DFT results

rhombohedral YTiN2 (space group #166)
functional: r²SCAN
width of the hyperbolic energy window: 0.00 eV
chroma √(a*² + b*²): 4
L*: 50
colour coordinate a*: 3
b* color value (+ yellow, − blue): -3
minimum ħω_p over polarizations: 5.14 eV

tetragonal MgAuGa (space group #129)
functional: r²SCAN
width of the hyperbolic energy window: 0.00 eV
chroma √(a*² + b*²): 9
L*: 81
colour coordinate a*: 7
b* color value (+ yellow, − blue): -5
minimum ħω_p over polarizations: 6.06 eV

orthorhombic Sc3SbTe2 (space group #71)
functional: r²SCAN+rVV10
width of the hyperbolic energy window: 0.00 eV
chroma √(a*² + b*²): 5
L*: 61
colour coordinate a*: 1
b* color value (+ yellow, − blue): -5
minimum ħω_p over polarizations: 3.78 eV

Mo8O15N (space group P1)
functional: r²SCAN
width of the hyperbolic energy window: 0.00 eV
chroma √(a*² + b*²): 13
L*: 53
colour coordinate a*: 13
b* color value (+ yellow, − blue): 2
minimum ħω_p over polarizations: 2.01 eV

rhombohedral Na2Zn9Al8 (space group #166)
functional: r²SCAN
width of the hyperbolic energy window: 0.00 eV
chroma √(a*² + b*²): 0.0
L*: 91
colour coordinate a*: 0.00
b* color value (+ yellow, − blue): 0.0
minimum ħω_p over polarizations: 4.63 eV

Pd4ZnAl3 (space group I4/mmm)
functional: r²SCAN
width of the hyperbolic energy window: 0.00 eV
chroma √(a*² + b*²): 47
L*: 84
colour coordinate a*: 5
b* color value (+ yellow, − blue): 47
minimum ħω_p over polarizations: 7.99 eV

rhombohedral Ba5Bi6O18 (space group #146)
functional: r²SCAN
width of the hyperbolic energy window: 0.50 eV
chroma √(a*² + b*²): 5
L*: 45
colour coordinate a*: -3
b* color value (+ yellow, − blue): -4
minimum ħω_p over polarizations: 0.47 eV

orthorhombic LiMgGa (space group #62)
functional: r²SCAN
width of the hyperbolic energy window: 0.00 eV
chroma √(a*² + b*²): 4
L*: 86
colour coordinate a*: -2
b* color value (+ yellow, − blue): -3
minimum ħω_p over polarizations: 3.05 eV

cubic VRuIr6 (space group #212)
functional: r²SCAN
width of the hyperbolic energy window: 0.00 eV
chroma √(a*² + b*²): 1
L*: 88
colour coordinate a*: 1
b* color value (+ yellow, − blue): -1
minimum ħω_p over polarizations: 4.27 eV

cubic TiCrRe2 (space group #225)
functional: r²SCAN
width of the hyperbolic energy window: 0.00 eV
chroma √(a*² + b*²): 4
L*: 83
colour coordinate a*: -2
b* color value (+ yellow, − blue): 4
minimum ħω_p over polarizations: 3.53 eV

cubic ZrNi4Zn (space group #216)
functional: r²SCAN
width of the hyperbolic energy window: 0.00 eV
chroma √(a*² + b*²): 9
L*: 79
colour coordinate a*: 8
b* color value (+ yellow, − blue): 5
minimum ħω_p over polarizations: 2.97 eV

delta-NiIn
functional: r²SCAN
width of the hyperbolic energy window: 0.00 eV
chroma √(a*² + b*²): 16
L*: 74
colour coordinate a*: -7
b* color value (+ yellow, − blue): 15
minimum ħω_p over polarizations: 6.98 eV

rhombohedral CaZrSe2 (space group #166)
functional: r²SCAN
width of the hyperbolic energy window: 0.76 eV
chroma √(a*² + b*²): 26
L*: 71
colour coordinate a*: 0.00
b* color value (+ yellow, − blue): 26
minimum ħω_p over polarizations: 2.51 eV

Y3SnSe2 (space group P-3m1)
functional: r²SCAN
width of the hyperbolic energy window: 0.00 eV
chroma √(a*² + b*²): 4
L*: 66
colour coordinate a*: 4
b* color value (+ yellow, − blue): 0.0
minimum ħω_p over polarizations: 2.70 eV

cubic MgCu3 (space group #221)
functional: r²SCAN
width of the hyperbolic energy window: 0.00 eV
chroma √(a*² + b*²): 21
L*: 83
colour coordinate a*: 16
b* color value (+ yellow, − blue): 13
minimum ħω_p over polarizations: 8.83 eV

orthorhombic MgSb2O (space group #53)
functional: r²SCAN
width of the hyperbolic energy window: 0.00 eV
chroma √(a*² + b*²): 3
L*: 92
colour coordinate a*: -3
b* color value (+ yellow, − blue): 1
minimum ħω_p over polarizations: 0.03 eV